Calculated properties

hexagonal Sr3SbN (No. 194), wavelength: 980, thickness: 1500, diameter: 30, bias: 3, gap: HSE06, bands: semilocal by a photodiode's simulation (drift-diffusion, with HSE06's gap and AMSET on r2SCAN's bands) -> photodiode quantum efficiency (QE) at 980 nm 0.00 %, bandwidth-efficiency product (BEP) 0.00 GHz